When a Si dangling bond (backed by three Si, a centre of the Pb family) with added F near the interface of HfO2/SiO2 on Si(110) (0.6 Å into the Si from interface 4, the lower (110) face of Si against SiO2) is calculated with HSE06 hybrid DFT (remark: one site in one model; the site was built around H, so may be tight; a lower structure may be missing; not checked against measurements), the energy gained on binding F from an interstitial site 6.5 Å deep in the Si (positive if bound), with EF at the Si valence-band maximum is 2.55 eV, the energy gained on trapping F from an interstitial site 6.5 Å deep in the Si with EF at Si midgap is 3.12 eV and the binding energy Eb vs. F_i located 6.5 Å into the Si (EF at the Si CBM, positive = bound) is 2.78 eV.